DFT results

amorphous InGaZnO4 of low density (5.24 g/cm³), Ga atom (bonded to 4 O; to 5 O without the defect; 2.01 Å from the defect) at an O vacancy (charge +2; the missing O was bonded to 1 In, 2 Ga and 1 Zn; nearest metals Ga at 1.9 Å, Ga at 2.0 Å, Zn at 2.1 Å, In at 2.5 Å and Zn at 3.7 Å); HSE06 on r2SCAN geometries (remark: such values missed their lab check; a learned potential made the glass; includes a lasting rearrangement of the glass); ⁷¹Ga quadrupolar coupling constant C_Q: 24.1 MHz
amorphous indium gallium zinc oxide with an atomic ratio of In:Ga:Zn = 1:1:2, Ga atom (bonded to 4 O; 3.76 Å from the defect) at an O vacancy (charge 0; the missing O was bonded to 1 In, 1 Ga and 2 Zn; nearest metals In at 1.5 Å, Zn at 2.2 Å, Zn at 2.3 Å, Ga at 2.7 Å and Zn at 3.5 Å); HSE06 on r2SCAN geometries (remark: such values missed their lab check; a learned potential made the glass); ⁷¹Ga quadrupolar coupling constant C_Q: -7.7 MHz
amorphous In-Ga-Zn oxide (In:Ga:Zn = 2:1:1), Ga atom (bonded to 4 O; 2.78 Å from the defect) at an O vacancy holding one H (charge +1; as H on metal; the missing O was bonded to 2 In and 1 Ga; nearest metals In at 2.1 Å, In at 2.1 Å, Ga at 2.8 Å, Zn at 3.7 Å and Ga at 3.9 Å); LAK on r2SCAN geometries (remark: such values missed their lab check; a learned potential made the glass; includes a lasting rearrangement of the glass); ⁷¹Ga quadrupolar coupling constant C_Q: -13.5 MHz
a-GaZnO (Ga:Zn = 2:1), Ga atom (bonded to 4 O; 3.56 Å from the defect) at an O vacancy holding one H (charge -1; as H on metal; the missing O was bonded to 3 Ga; nearest metals Ga at 1.4 Å, Ga at 1.6 Å, Ga at 2.2 Å, Ga at 3.4 Å and Zn at 3.4 Å); LAK on r2SCAN geometries (remark: such values missed their lab check; a learned potential made the glass; metals trap two of the electrons, and in HSE06 such forms are almost never as stable as charge +1); ⁷¹Ga quadrupolar coupling constant C_Q: -9.1 MHz
amorphous In-Ga-Zn oxide (In:Ga:Zn = 1:3:6), Ga atom (bonded to 4 O; 3.65 Å from the defect) at interstitial H (charge -1; as a hydroxyl; nearest metals Ga at 2.4 Å, Zn at 2.6 Å, In at 2.7 Å, In at 2.7 Å and Zn at 3.0 Å); LAK on r2SCAN geometries (remark: such values missed their lab check; a learned potential made the glass; metals trap two of the electrons, and in HSE06 such forms are almost never as stable as charge +1); ⁷¹Ga quadrupolar coupling constant C_Q: 23.0 MHz
amorphous In-Ga-Zn oxide (In:Ga:Zn = 3:2:1), Ga atom (bonded to 5 O at 1.85 to 2.07 Å), defect-free, quenched sample 2; HSE06 on r2SCAN geometries (remark: such values missed their lab check; a learned potential made the glass); ⁷¹Ga quadrupolar coupling constant C_Q: 11.7 MHz
amorphous In-Ga-Zn oxide (In:Ga:Zn = 2:2:1), Ga atom (bonded to 5 O; 2.55 Å from the defect) at interstitial H (charge +1; as a hydroxyl; nearest metals Ga at 2.3 Å, Ga at 2.5 Å, Ga at 2.5 Å, In at 2.6 Å and Zn at 3.0 Å); LAK on r2SCAN geometries (remark: such values missed their lab check; a learned potential made the glass; the sign means little, as η is near 1); ⁷¹Ga quadrupolar coupling constant C_Q: 9.0 MHz
amorphous indium gallium zinc oxide with an atomic ratio of In:Ga:Zn = 2:1:2, Ga atom (bonded to 5 O; 3.41 Å from the defect) at interstitial H (charge -1; as H on metal; nearest metals Zn at 1.8 Å, In at 1.9 Å, Zn at 2.4 Å, In at 3.3 Å and Zn at 3.4 Å); LAK on r2SCAN geometries (remark: such values missed their lab check; a learned potential made the glass; usually not the lowest form at this charge); ⁷¹Ga quadrupolar coupling constant C_Q: 15.1 MHz
amorphous indium gallium zinc oxide with an atomic ratio of In:Ga:Zn = 4:1:1, Ga atom (with a share of the trapped electrons; neighbours O at 1.86, 1.86 and 1.92 Å; nearest metal In at 2.61 Å; 2.62 Å from the defect) at an O vacancy holding one H (charge -1; as H on metal; the missing O was bonded to 3 In and 1 Ga; nearest metals In at 2.2 Å, In at 2.2 Å, Ga at 2.6 Å, In at 2.9 Å and In at 3.0 Å); LAK on r2SCAN geometries (remark: such values missed their lab check; a learned potential made the glass; metals trap two of the electrons, and in HSE06 such forms are almost never as stable as charge +1; includes a lasting rearrangement of the glass); ⁷¹Ga quadrupolar coupling constant C_Q: -21.4 MHz; EFG asymmetry parameter η: 0.54
amorphous indium gallium zinc oxide with an atomic ratio of In:Ga:Zn = 2:3:1, Ga atom (neighbours O at 1.87, 1.89, 1.91, 1.93 and 2.00 Å; nearest metal Ga at 2.84 Å; 2.24 Å from the defect) at an O vacancy (charge +2; the missing O was bonded to 1 In and 2 Ga; nearest metals In at 2.2 Å, Ga at 2.2 Å, Ga at 2.3 Å, In at 3.4 Å and Zn at 3.4 Å); r2SCAN (remark: such values missed their lab check; a learned potential made the glass); ⁷¹Ga quadrupolar coupling constant C_Q: 17.7 MHz; EFG asymmetry parameter η: 0.34
a-GaZnO (Ga:Zn = 1:1), Ga atom (neighbours O at 1.83, 1.86 and 1.89 Å; H at 1.58 Å; nearest metal Zn at 2.98 Å; 1.58 Å from the defect) at an O vacancy holding one H (charge -1; as H on metal; the missing O was bonded to 2 Ga and 1 Zn; nearest metals Ga at 1.9 Å, Zn at 1.9 Å, Ga at 2.4 Å, Zn at 3.2 Å and Ga at 3.3 Å); r2SCAN (remark: such values missed their lab check; a learned potential made the glass; metals trap two of the electrons, and in HSE06 such forms are almost never as stable as charge +1); ⁷¹Ga quadrupolar coupling constant C_Q: -20.1 MHz; EFG asymmetry parameter η: 0.45
amorphous indium gallium zinc oxide with an atomic ratio of In:Ga:Zn = 4:2:3, Ga atom (bonded to 5 O at 1.87 to 2.00 Å), defect-free, quenched sample 1; r2SCAN with semicore states (remark: such values missed their lab check; a learned potential made the glass); ⁷¹Ga quadrupolar coupling constant C_Q: 13.9 MHz
a-InGaO (In:Ga = 1:2), Ga atom (bonded to 4 O; 3.72 Å from the defect) at an O vacancy (charge 0; the missing O was bonded to 1 In and 2 Ga; nearest metals Ga at 1.4 Å, Ga at 2.0 Å, In at 2.1 Å, Ga at 3.4 Å and Ga at 3.4 Å); HSE06 on r2SCAN geometries (remark: such values missed their lab check; a learned potential made the glass; the sign means little, as η is near 1); ⁷¹Ga quadrupolar coupling constant C_Q: 15.3 MHz
amorphous Ga2O3, Ga atom (bonded to 4 O; to 5 O without the defect; 3.21 Å from the defect) at an O vacancy (charge 0; the missing O was bonded to 3 Ga; nearest metals Ga at 1.7 Å, Ga at 1.9 Å, Ga at 3.1 Å, Ga at 3.2 Å and Ga at 3.7 Å); r2SCAN (remark: such values missed their lab check; a learned potential made the glass; includes a lasting rearrangement of the glass); ⁷¹Ga quadrupolar coupling constant C_Q: -15.9 MHz; EFG asymmetry parameter η: 0.88
a-InGaO (In:Ga = 2:1), Ga atom (bonded to 6 O; 2.64 Å from the defect) at interstitial H (charge -1; as a hydroxyl; nearest metals Ga at 2.4 Å, In at 2.5 Å, Ga at 2.6 Å, In at 2.6 Å and In at 2.7 Å); HSE06 on r2SCAN geometries (remark: such values missed their lab check; a learned potential made the glass; metals trap two of the electrons, and in HSE06 such forms are almost never as stable as charge +1); ⁷¹Ga quadrupolar coupling constant C_Q: 12.1 MHz
a-GaZnO (Ga:Zn = 5:1), Ga atom (bonded to 5 O; 3.56 Å from the defect) at an O vacancy holding one H (charge -1; as H on metal; the missing O was bonded to 2 Ga and 1 Zn; nearest metals Ga at 1.2 Å, Ga at 1.8 Å, Zn at 2.5 Å, Ga at 3.3 Å and Ga at 3.3 Å); r2SCAN (remark: such values missed their lab check; a learned potential made the glass; metals trap two of the electrons, and in HSE06 such forms are almost never as stable as charge +1; the sign means little, as η is near 1); ⁷¹Ga quadrupolar coupling constant C_Q: -14.8 MHz; EFG asymmetry parameter η: 0.94
amorphous indium gallium zinc oxide with an atomic ratio of In:Ga:Zn = 3:1:2, Ga atom (bonded to 4 O; 3.26 Å from the defect) at interstitial H (charge -1; as H on metal; nearest metals Zn at 1.8 Å, In at 1.9 Å, In at 2.8 Å, Zn at 3.1 Å and Ga at 3.3 Å); HSE06 on r2SCAN geometries (remark: such values missed their lab check; a learned potential made the glass; usually not the lowest form at this charge; the sign means little, as η is near 1); ⁷¹Ga quadrupolar coupling constant C_Q: 14.4 MHz
amorphous indium gallium zinc oxide with an atomic ratio of In:Ga:Zn = 10:1:1, Ga atom (bonded to 4 O; 3.38 Å from the defect) at an O vacancy holding two H (charge 0; as two H on metals; the missing O was bonded to 3 In; nearest metals In at 1.7 Å, In at 2.3 Å, In at 2.3 Å, In at 3.1 Å and In at 3.6 Å); r2SCAN (remark: such values missed their lab check; a learned potential made the glass); ⁷¹Ga quadrupolar coupling constant C_Q: -10.1 MHz; EFG asymmetry parameter η: 0.29
amorphous indium gallium zinc oxide with an atomic ratio of In:Ga:Zn = 1:1:4, Ga atom (neighbours O at 1.81, 1.81 and 1.84 Å; H at 1.73 Å; nearest metal Zn at 2.72 Å; 1.73 Å from the defect) at an O vacancy holding two H (charge 0; as two H on metals; the missing O was bonded to 1 Ga and 2 Zn; nearest metals Zn at 1.8 Å, Zn at 1.9 Å, Ga at 2.4 Å, Zn at 3.3 Å and Ga at 3.3 Å); r2SCAN (remark: such values missed their lab check; a learned potential made the glass); ⁷¹Ga quadrupolar coupling constant C_Q: 18.6 MHz; EFG asymmetry parameter η: 0.61
amorphous In-Ga-Zn oxide (In:Ga:Zn = 1:4:1), Ga atom (bonded to 5 O; to 4 O without the defect; 3.91 Å from the defect) at an O vacancy (charge 0; the missing O was bonded to 3 Ga; nearest metals Ga at 1.4 Å, Ga at 1.6 Å, Ga at 2.1 Å, Ga at 2.8 Å and Ga at 3.4 Å); HSE06 on r2SCAN geometries (remark: such values missed their lab check; a learned potential made the glass); ⁷¹Ga quadrupolar coupling constant C_Q: 17.1 MHz
amorphous indium gallium zinc oxide with an atomic ratio of In:Ga:Zn = 1:2:1, Ga atom (bonded to 4 O; 3.37 Å from the defect) at an O vacancy (charge 0; the missing O was bonded to 3 Ga; nearest metals Ga at 1.5 Å, Ga at 1.7 Å, Ga at 2.6 Å, Ga at 3.4 Å and Zn at 3.4 Å); HSE06 on r2SCAN geometries (remark: such values missed their lab check; a learned potential made the glass); ⁷¹Ga quadrupolar coupling constant C_Q: -19.3 MHz
amorphous indium gallium zinc oxide with an atomic ratio of In:Ga:Zn = 3:1:1, Ga atom (bonded to 5 O at 1.88 to 2.00 Å), defect-free, quenched sample 4; HSE06 on r2SCAN geometries (remark: such values missed their lab check; a learned potential made the glass); ⁷¹Ga quadrupolar coupling constant C_Q: -10.7 MHz
a-InGaO (In:Ga = 3:1), Ga atom (bonded to 6 O; to 5 O without the defect; 3.97 Å from the defect) at an O vacancy holding one H (charge -1; as H on metal; the missing O was bonded to 3 In and 1 Ga; nearest metals In at 2.1 Å, Ga at 2.2 Å, In at 2.5 Å, In at 2.7 Å and In at 3.7 Å); LAK on r2SCAN geometries (remark: such values missed their lab check; a learned potential made the glass; it may ionize in a larger cell; metals trap two of the electrons, and in HSE06 such forms are almost never as stable as charge +1); ⁷¹Ga quadrupolar coupling constant C_Q: 5.3 MHz
a-InGaO (In:Ga = 1:1), Ga atom (bonded to 4 O; 2.35 Å from the defect) at interstitial H (charge -1; as a hydroxyl; nearest metals Ga at 2.4 Å, Ga at 2.5 Å, In at 2.7 Å, In at 2.7 Å and Ga at 2.7 Å); r2SCAN (remark: such values missed their lab check; a learned potential made the glass; metals trap two of the electrons, and in HSE06 such forms are almost never as stable as charge +1; includes a lasting rearrangement of the glass); ⁷¹Ga quadrupolar coupling constant C_Q: 26.4 MHz; EFG asymmetry parameter η: 0.79